DFT results

| compound | space group | system | theory | work function [eV] |
|---|---|---|---|---|
| ThSi | Cmcm, No. 63 | (111)-oriented surface | r²SCAN | 3.4 |
| L21 Co2TaAl | - | (331)-oriented surface | r²SCAN | 4.5 |
| TaPd3 | Pmmn | (012) surface | r²SCAN | 4.8 |
| Fe5Pd3 | C2/m | (001) surface | r²SCAN | 4.4 |
| Lu2RuAl3 | P63/mmc, No. 194 | (10-10)-oriented surface | r²SCAN | 3.4 |
| Sc2AgZn | P4/mmm, No. 123 | (110)-oriented surface | r²SCAN | 3.8 |
| Pd2CuAg | R-3m, No. 166 | (10-11)-oriented surface | r2SCAN+rVV10 | 4.8 |
| ThCu2Si2 | I4/mmm, No. 139 | (103)-oriented surface | r²SCAN | 3.8 |
| NiGaSn | P4/nmm, No. 129 | (112)-oriented surface, nonmagnetic calculation | r²SCAN | 4.5 |
| Ni9As8 | Fm-3m, No. 225 | (110)-oriented surface, nonmagnetic calculation | GGA-PBEsol | 4.7 |
| ScTa2N2 | R-3m | (01-15) surface | r²SCAN | 3.2 |
| SrLaNiCu2 | Cmcm, No. 63 | (131)-oriented surface, nonmagnetic calculation | r²SCAN | 3.0 |